First-principles data

DFT (r2SCAN) gives rhombohedral Hf2CSb (space group R-3m) a (ρλ)_ab of 9.411 10⁻¹⁶ Ω m² and a ρ × λ parallel to the c axis of 32.19 10⁻¹⁶ Ω m².

DFT (r2SCAN) predicts that tetragonal Nb-Ni-Mg compound NbNi2Mg (space group P4/mmm) (same cell size and shape as NbNi2In) has a (ρλ)_ab of 13.07 10⁻¹⁶ Ω m² and a ρ × λ parallel to the c axis of 14.88 10⁻¹⁶ Ω m².

DFT (r2SCAN) predicts that rhombohedral Ta-Pt compound TaPt (space group R-3m) has a (ρλ)_ab of 5.930 10⁻¹⁶ Ω m², a ρ × λ parallel to the c axis of 15.32 10⁻¹⁶ Ω m² and an energy relative to the P4/mmm phase of 330.2 meV/atom.

DFT (r2SCAN) predicts that tetragonal lithium copper hydride (LiCuH) (space group P4/mmm) has a (ρλ)_ab of 8.368 10⁻¹⁶ Ω m² and a ρ × λ parallel to the c axis of 11.45 10⁻¹⁶ Ω m².

DFT-PBEsol gives Ti2Ta3 (space group R-3m) a (ρλ)_ab of 5.973 10⁻¹⁶ Ω m², a ρ × λ parallel to the c axis of 6.027 10⁻¹⁶ Ω m², a polycrystalline Poisson's ratio ν (Hill average) of 0.379, an isotropic aggregate VP of 4.303 km/s, a vt (polycrystal) of 1.897 km/s and an elastic-constant Debye temperature TD of 247.2 K.

DFT-PBEsol predicts that NbAs (space group P4/nmm) has a (ρλ)_ab of 14.36 10⁻¹⁶ Ω m² and a ρ × λ parallel to the c axis of 22.93 10⁻¹⁶ Ω m².

DFT-PBEsol predicts that tetragonal calcium lanthanum tin oxide (CaLa2SnO) (space group P4/mmm) has a (ρλ)_ab of 14.11 10⁻¹⁶ Ω m², a ρ × λ parallel to the c axis of 13.86 10⁻¹⁶ Ω m², a polycrystalline Poisson's ratio ν (Hill average) of 0.282, an isotropic aggregate VP of 4.369 km/s, a vt (polycrystal) of 2.406 km/s and an elastic-constant Debye temperature TD of 276.8 K.

DFT (r2SCAN) gives tetragonal Mo-Cu-Ag compound MoCu2Ag (space group P4/mmm) a (ρλ)_ab of 7.666 10⁻¹⁶ Ω m² and a ρ × λ parallel to the c axis of 18.99 10⁻¹⁶ Ω m².

DFT (r2SCAN) predicts that tetragonal yttrium monotelluride (YTe) (space group P4/nmm) (same cell size and shape as ScTe) has a (ρλ)_ab of 14.67 10⁻¹⁶ Ω m² and a ρ × λ parallel to the c axis of 53.50 10⁻¹⁶ Ω m².

DFT-PBEsol predicts that rhombohedral titanium nitride (TiN) (space group R3m) has a (ρλ)_ab of 32.56 10⁻¹⁶ Ω m² and a ρ × λ parallel to the c axis of 52.00 10⁻¹⁶ Ω m².

DFT-PBEsol predicts that tetragonal Zr-Ag compound ZrAg2 (space group I4/mmm) (same cell size and shape as YAg2) has a (ρλ)_ab of 27.51 10⁻¹⁶ Ω m².

DFT (r2SCAN) gives BaRh2As (space group R-3m) (on the lattice of BaRh2Sb) a (ρλ)_ab of 19.65 10⁻¹⁶ Ω m².

DFT-PBEsol predicts that tetragonal scandium titanium indium carbide (ScTi2InC) (space group P4/mmm) has a (ρλ)_ab of 16.08 10⁻¹⁶ Ω m², a ρ × λ parallel to the c axis of 13.89 10⁻¹⁶ Ω m², a polycrystalline Poisson's ratio ν (Hill average) of 0.206, an isotropic aggregate VP of 6.981 km/s, a vt (polycrystal) of 4.246 km/s and an elastic-constant Debye temperature TD of 556.0 K.

DFT-PBEsol predicts that tetragonal W-Ta-Pd compound WTaPd4 (space group P4/mmm) has a (ρλ)_ab of 6.499 10⁻¹⁶ Ω m², a ρ × λ parallel to the c axis of 12.01 10⁻¹⁶ Ω m², a polycrystalline Poisson's ratio ν (Hill average) of 0.330, an isotropic aggregate VP of 4.822 km/s, a vt (polycrystal) of 2.431 km/s and an elastic-constant Debye temperature TD of 328.5 K.

DFT-PBEsol predicts that TiMoCu (space group P4/nmm) has a (ρλ)_ab of 9.861 10⁻¹⁶ Ω m², a ρ × λ parallel to the c axis of 15.13 10⁻¹⁶ Ω m², a polycrystalline Poisson's ratio ν (Hill average) of 0.302, an isotropic aggregate VP of 6.113 km/s, a vt (polycrystal) of 3.257 km/s and an elastic-constant Debye temperature TD of 447.5 K.

r2SCAN+rVV10 predicts that MoIr (space group P4/mmm) has a (ρλ)_ab of 6.936 10⁻¹⁶ Ω m² and a ρ × λ parallel to the c axis of 8.995 10⁻¹⁶ Ω m².

DFT-PBEsol predicts that tetragonal Pt-Au compound PtAu (space group P4/nmm) has a (ρλ)_ab of 6.945 10⁻¹⁶ Ω m² and a ρ × λ parallel to the c axis of 11.02 10⁻¹⁶ Ω m².

DFT-PBEsol predicts that HfRu2Ti (space group P4/mmm) (on the lattice of HfRu2In) has a (ρλ)_ab of 18.53 10⁻¹⁶ Ω m² and a ρ × λ parallel to the c axis of 19.23 10⁻¹⁶ Ω m².

DFT-PBEsol predicts that tetragonal Ni-Cu compound NiCu (space group I41/amd) has a (ρλ)_ab of 11.50 10⁻¹⁶ Ω m² and a ρ × λ parallel to the c axis of 11.81 10⁻¹⁶ Ω m².

DFT-PBEsol predicts that hexagonal Ti-Ir-Pt compound TiIrPt (space group P63/mmc) has a (ρλ)_ab of 16.78 10⁻¹⁶ Ω m², a ρ × λ parallel to the c axis of 9.030 10⁻¹⁶ Ω m², a polycrystalline Poisson's ratio ν (Hill average) of 0.330, an isotropic aggregate VP of 4.948 km/s, a vt (polycrystal) of 2.493 km/s and an elastic-constant Debye temperature TD of 339.7 K.

DFT (r2SCAN) predicts that rhombohedral TiZrCN (space group R3m) (same cell size and shape as HfZrCN) has a (ρλ)_ab of 10.15 10⁻¹⁶ Ω m² and a ρ × λ parallel to the c axis of 10.85 10⁻¹⁶ Ω m².

DFT-PBEsol gives rhombohedral Hf-V-Pt compound Hf2V3Pt (space group R-3m) a (ρλ)_ab of 13.01 10⁻¹⁶ Ω m², a ρ × λ parallel to the c axis of 20.94 10⁻¹⁶ Ω m², a polycrystalline Poisson's ratio ν (Hill average) of 0.313, an isotropic aggregate VP of 4.955 km/s, a vt (polycrystal) of 2.586 km/s and an elastic-constant Debye temperature TD of 342.5 K.

DFT-PBEsol gives tetragonal strontium ruthenium phosphide (SrRuP) (space group P4/nmm) a (ρλ)_ab of 20.30 10⁻¹⁶ Ω m², a ρ × λ parallel to the c axis of 24.69 10⁻¹⁶ Ω m², a polycrystalline Poisson's ratio ν (Hill average) of 0.201, an isotropic aggregate VP of 4.106 km/s, a vt (polycrystal) of 2.511 km/s and an elastic-constant Debye temperature TD of 288.5 K.

DFT (r2SCAN) predicts that tetragonal Mg-Sc-Ti compound MgScTi (space group I4mm) has a (ρλ)_ab of 16.67 10⁻¹⁶ Ω m² and a ρ × λ parallel to the c axis of 64.78 10⁻¹⁶ Ω m².